crystal, system, theory, remark, ΔE_ads (negative means binding) [eV]
benzene adsorbed on amorphous SiO2 with 4.1 OH per nm², "coverage 0.69 per nm², intact", rev-vdW-DF2//r2SCAN+rVV10, "the same calculation in r2SCAN+rVV10 missed its lab check; one small patch, and a learned potential made the glass; the surface is metastable, as it has a lower form", -0.61